First-principles data

* Sr2V3O8(OH) (space group P21/m): r²SCAN+U me*[010] 7.4 mₑ, electron effective mass along c 20 mₑ
* Mn2Li2Cl7 (space group C2/m, no. 12): r²SCAN+U+rVV10 effective mass mn* for electrons 12° away from [10−1] 0.69 mₑ, me*[010] 1.6 mₑ, effective mass mn* for electrons 2° away from [101] 2.9 mₑ
* HgAgSI (space group Pmma, no. 51): r²SCAN+rVV10 electron m* (∥ a) 0.26 mₑ, electron effective mass along c 0.28 mₑ, me*[010] 0.40 mₑ
* ScPdF6 (space group P-1, no. 2): r²SCAN effective mass mn* for electrons 9° away from the c axis 4.2 mₑ, electron mass 10° off the a-axis 5.4 mₑ
* Sr2SiO3Cl2 (space group I4/m, no. 87): r²SCAN electron effective mass in the ab plane 0.50 mₑ, electron effective mass along c 0.45 mₑ
* NaYI4 (space group P2/m): r²SCAN+rVV10 me*[010] 0.35 mₑ, me* at 10° from the (100) plane normal 20 mₑ, effective mass mn* for electrons 10° away from the c axis 45 mₑ
* C21H15NS2 (space group P-1): r²SCAN+rVV10 effective mass mn* for electrons 25° away from [1−10] 3.6 mₑ, effective mass mn* for electrons 22° away from [011] 6.0 mₑ, effective mass mn* for electrons 4° away from [11−1] 18 mₑ
* Sc2SmRb3Te6 (space group C2/m, no. 12): r²SCAN+rVV10 me*[010] 0.55 mₑ, electron mass 3° off the a-axis 0.56 mₑ, effective mass of electrons at an angle of 3° to the normal of the ab plane 1.0 mₑ
* VCaF6 (space group C2/m, no. 12): r²SCAN+U me*[010] 9.9 mₑ, effective mass mn* for electrons 9° away from the c axis 12 mₑ, me* at 9° from the (100) plane normal 24 mₑ
* Pr2H2I3Br (space group P3m1, no. 156): r²SCAN+rVV10 electron effective mass in the ab plane 1.4 mₑ, electron effective mass along c 0.76 mₑ
* InLaNa2F8 (space group Pmmm, no. 47): r²SCAN electron m* (∥ a) 0.65 mₑ, me*[010] 0.80 mₑ, electron effective mass along c 0.92 mₑ
* Bi2S2BrCl (space group Pmm2, no. 25): r²SCAN+rVV10 me*[010] 0.10 mₑ, electron m* (∥ a) 0.93 mₑ, electron effective mass along c 1.8 mₑ
* NiZnGe2O6 (space group P2_1/c, no. 14): r²SCAN+U effective mass mn* for electrons 24° away from the c axis 0.32 mₑ, effective mass mn* for electrons 5° away from [101] 0.34 mₑ, me*[010] 0.35 mₑ
* Pu2BiTl3Te6 (space group C2/m, no. 12): r²SCAN+rVV10 electron mass 2° off the a-axis 5.0 mₑ, effective mass of electrons at an angle of 2° to the normal of the ab plane 24 mₑ, me*[010] 28 mₑ
* PtNaKP2 (space group Cmcm, no. 63): r²SCAN electron effective mass along c 0.073 mₑ, me*[010] 0.57 mₑ, electron m* (∥ a) 0.84 mₑ
* MoPbCsF6 (space group Imma, no. 74): r²SCAN+U electron m* (∥ a) 0.62 mₑ, electron effective mass along c 1.1 mₑ, me*[010] 1.4 mₑ
* C13H9MnNO5 (space group Imma, no. 74): r²SCAN+rVV10 me*[010] 2.6 mₑ, electron effective mass along c 6.8 mₑ, electron m* (∥ a) 11 mₑ
* GeCPH6Cl3 (space group P1, no. 1): r²SCAN+rVV10 me* at 11° from b 0.39 mₑ, effective mass of electrons at an angle of 12° to the normal of the ab plane 1.1 mₑ, me* at 3° from the (100) plane normal 2.2 mₑ
* PuCe2Cs3Se6 (space group C2/m, no. 12): r²SCAN+rVV10 me* at 3° from the (100) plane normal 45 mₑ
* GaAlB2O6 (space group R-3, no. 148): r²SCAN electron effective mass in the ab plane 0.59 mₑ, electron effective mass along c 6.4 mₑ
* PbSO4 (space group Pnma, no. 62): r²SCAN me*[010] 0.86 mₑ, electron effective mass along c 2.3 mₑ, electron m* (∥ a) 8.1 mₑ
* C13H10N4O (space group P-1, no. 2): r²SCAN+rVV10 me* at 3° from the (100) plane normal 1.1 mₑ, me* at 2° from b 3.4 mₑ
* Zn4SiS6 (space group Cc, no. 9): r²SCAN effective mass mn* for electrons 9° away from [10−1] 0.27 mₑ, electron mass transverse to that direction 0.29 mₑ
* C8H8BrNO2 (space group P21): r²SCAN+rVV10 electron m* (∥ a) 2.0 mₑ, me*[010] 11 mₑ
* CaHgF5 (space group C2/c): r²SCAN me*[010] 6.3 mₑ, electron effective mass along c 10 mₑ, me* (⊥ bc) 11 mₑ
* C8H10Br2MnN4O2 (space group C2/c, no. 15): r²SCAN+rVV10 me*[010] 4.0 mₑ, electron m* (∥ a) 9.4 mₑ
* TaInLi4O6 (space group C2, no. 5): r²SCAN electron mass 6° off the a-axis 0.70 mₑ, me*[010] 0.74 mₑ, effective mass of electrons at an angle of 6° to the normal of the ab plane 4.9 mₑ
* In6S7 (space group P2_1/m, no. 11): r²SCAN me*[010] 0.31 mₑ, effective mass mn* for electrons 2° away from [10−1] 0.43 mₑ, me* at 27° from the (100) plane normal 0.74 mₑ
* C14H28CoNa2O20 (space group P-1, no. 2): r²SCAN+U+rVV10 me* at 14° from b 20 mₑ, electron mass 26° off the a-axis 43 mₑ
* C4H6FO6Tb (space group C2/m, no. 12): r²SCAN+rVV10 me*[010] 1.1 mₑ, electron mass 9° off the a-axis 1.6 mₑ, effective mass of electrons at an angle of 9° to the normal of the ab plane 4.6 mₑ
* NaLi2PSe4 (space group I-42m): r²SCAN electron effective mass in the ab plane 0.62 mₑ, electron effective mass along c 0.51 mₑ
* Ta2O3(SO3)2 (space group P21/c): r²SCAN electron mass 3° off the a-axis 3.7 mₑ, me*[010] 4.9 mₑ, effective mass of electrons at an angle of 3° to the normal of the ab plane 11 mₑ